DFT results

cubic antiperovskite Ca3SbN
functional: diffusion Monte Carlo on cohesion (with LDA's fixed nodes, against r2SCAN+rVV10)
cohesive energy correction ΔE_coh from diffusion quantum Monte Carlo: -0.34 eV/atom

K3B6O10Br (space group R3m)
functional: diffusion Monte Carlo on cohesion (with LDA's fixed nodes, against r2SCAN+rVV10)
cohesive energy correction ΔE_coh from diffusion quantum Monte Carlo: -0.12 eV/atom

NaSrAsS4 (space group Ama2)
functional: diffusion Monte Carlo on cohesion (with LDA's fixed nodes, against r2SCAN+rVV10)
cohesive energy correction ΔE_coh from diffusion quantum Monte Carlo: -0.12 eV/atom

LiPN2 (space group I-42d)
functional: diffusion Monte Carlo on cohesion (with LDA's fixed nodes, against r2SCAN)
cohesive energy correction ΔE_coh from diffusion quantum Monte Carlo: 0.04 eV/atom

CaSiTeO6 (space group P312)
functional: diffusion Monte Carlo on cohesion (with LDA's fixed nodes, against r2SCAN)
cohesive energy correction ΔE_coh from diffusion quantum Monte Carlo: -0.18 eV/atom

K2SeO4 (space group Pnma)
functional: diffusion Monte Carlo on cohesion (with LDA's fixed nodes, against r2SCAN)
cohesive energy correction ΔE_coh from diffusion quantum Monte Carlo: -0.01 eV/atom

antifluorite K2O
functional: diffusion Monte Carlo on cohesion (with LDA's fixed nodes, against r2SCAN)
cohesive energy correction ΔE_coh from diffusion quantum Monte Carlo: -0.05 eV/atom

Sr2CN2Cl2 (space group C2/m)
functional: diffusion Monte Carlo on cohesion (with LDA's fixed nodes, against r2SCAN+rVV10)
cohesive energy correction ΔE_coh from diffusion quantum Monte Carlo: -0.11 eV/atom

AlSb2Se2Cl4 (space group P-1)
functional: diffusion Monte Carlo on cohesion (with LDA's fixed nodes, against r2SCAN)
cohesive energy correction ΔE_coh from diffusion quantum Monte Carlo: 0.04 eV/atom

CsSb5Te8 (space group C2/m)
functional: diffusion Monte Carlo on cohesion (with LDA's fixed nodes, against r2SCAN+rVV10)
cohesive energy correction ΔE_coh from diffusion quantum Monte Carlo: -0.13 eV/atom

LiSi2N3 (space group Cmc21)
functional: diffusion Monte Carlo on cohesion (with LDA's fixed nodes, against r2SCAN+rVV10)
cohesive energy correction ΔE_coh from diffusion quantum Monte Carlo: -0.05 eV/atom

Sr5B4TeO14 (space group P4/mnc)
functional: diffusion Monte Carlo on cohesion (with LDA's fixed nodes, against r2SCAN)
cohesive energy correction ΔE_coh from diffusion quantum Monte Carlo: -0.06 eV/atom

NaSbTe2 (space group R-3m)
functional: diffusion Monte Carlo on cohesion (with LDA's fixed nodes, against r2SCAN)
cohesive energy correction ΔE_coh from diffusion quantum Monte Carlo: 0.00 eV/atom

SiSe (space group Cmc21)
functional: diffusion Monte Carlo on cohesion (with LDA's fixed nodes, against r2SCAN+rVV10)
cohesive energy correction ΔE_coh from diffusion quantum Monte Carlo: -0.14 eV/atom

tetragonal SiS2 (space group I-42d)
functional: diffusion Monte Carlo on cohesion (with LDA's fixed nodes, against r2SCAN)
cohesive energy correction ΔE_coh from diffusion quantum Monte Carlo: -0.02 eV/atom

CdAl4As4S (space group R3m)
functional: diffusion Monte Carlo on cohesion (with LDA's fixed nodes, against r2SCAN+rVV10)
cohesive energy correction ΔE_coh from diffusion quantum Monte Carlo: -0.12 eV/atom

Ba2H3I (space group P-3m1)
functional: diffusion Monte Carlo on cohesion (with LDA's fixed nodes, against r2SCAN)
cohesive energy correction ΔE_coh from diffusion quantum Monte Carlo: 0.02 eV/atom

BeZnSi2N4 (space group I-4)
functional: diffusion Monte Carlo on cohesion (with LDA's fixed nodes, against r2SCAN)
cohesive energy correction ΔE_coh from diffusion quantum Monte Carlo: -0.02 eV/atom

P4O7Se (space group P-1)
functional: diffusion Monte Carlo on cohesion (with LDA's fixed nodes, against r2SCAN+rVV10)
cohesive energy correction ΔE_coh from diffusion quantum Monte Carlo: -0.16 eV/atom

BaBS3 (space group P1)
functional: diffusion Monte Carlo on cohesion (with LDA's fixed nodes, against r2SCAN)
cohesive energy correction ΔE_coh from diffusion quantum Monte Carlo: -0.07 eV/atom

MgAl2S4 (space group Fd-3m)
functional: diffusion Monte Carlo on cohesion (with LDA's fixed nodes, against r2SCAN)
cohesive energy correction ΔE_coh from diffusion quantum Monte Carlo: -0.02 eV/atom

α-quartz SiO2 (space group P3121)
functional: diffusion Monte Carlo on cohesion (with LDA's fixed nodes, against r2SCAN)
cohesive energy correction ΔE_coh from diffusion quantum Monte Carlo: 0.06 eV/atom

Sr2Si5N8 (space group Pmn21)
functional: diffusion Monte Carlo on cohesion (with LDA's fixed nodes, against r2SCAN)
cohesive energy correction ΔE_coh from diffusion quantum Monte Carlo: -0.03 eV/atom

Al2SeS2 (space group Cc)
functional: diffusion Monte Carlo on cohesion (with LDA's fixed nodes, against r2SCAN+rVV10)
cohesive energy correction ΔE_coh from diffusion quantum Monte Carlo: -0.12 eV/atom

BN (space group P63/mmc)
functional: diffusion Monte Carlo on cohesion (with LDA's fixed nodes, against r2SCAN)
cohesive energy correction ΔE_coh from diffusion quantum Monte Carlo: -0.02 eV/atom

BeLiAsO4 (space group I-4)
functional: diffusion Monte Carlo on cohesion (with LDA's fixed nodes, against r2SCAN)
cohesive energy correction ΔE_coh from diffusion quantum Monte Carlo: 0.03 eV/atom

CsAsTeO6 (space group P312)
functional: diffusion Monte Carlo on cohesion (with LDA's fixed nodes, against r2SCAN)
cohesive energy correction ΔE_coh from diffusion quantum Monte Carlo: -0.11 eV/atom

Ca2BaP2 (space group P-3m1)
functional: diffusion Monte Carlo on cohesion (with LDA's fixed nodes, against r2SCAN)
cohesive energy correction ΔE_coh from diffusion quantum Monte Carlo: -0.10 eV/atom

BaP3 (space group C2/m)
functional: diffusion Monte Carlo on cohesion (with LDA's fixed nodes, against r2SCAN+rVV10)
cohesive energy correction ΔE_coh from diffusion quantum Monte Carlo: -0.22 eV/atom

monoclinic ScOF (space group P21/c)
functional: diffusion Monte Carlo on cohesion (with LDA's fixed nodes, against r2SCAN)
cohesive energy correction ΔE_coh from diffusion quantum Monte Carlo: -0.12 eV/atom

α-LiBO2
functional: diffusion Monte Carlo on cohesion (with LDA's fixed nodes, against r2SCAN)
cohesive energy correction ΔE_coh from diffusion quantum Monte Carlo: -0.01 eV/atom

Na2MgS2O8 (space group P-3)
functional: diffusion Monte Carlo on cohesion (with LDA's fixed nodes, against r2SCAN)
cohesive energy correction ΔE_coh from diffusion quantum Monte Carlo: -0.07 eV/atom